DFT results

the aqueous equilibrium [Cr(H2O)6]³⁺ + C6H4N3⁻ ⇌ [Cr(C6H5N3)(OH)(H2O)4]²⁺ + H2O (ligand, in any protonation state: benzotriazole) was studied in ωB97M-V/SMD//B3LYP-D4 with 12 explicit outer waters (remark: this method missed its lab check; the method's mean absolute error on like measurements is 1.8 log units), where its log stability constant (log₁₀ K) at 25 °C equals 6.4 and its standard Gibbs energy of reaction (ΔrG°) at 25 °C equals -36.7 kJ mol⁻¹.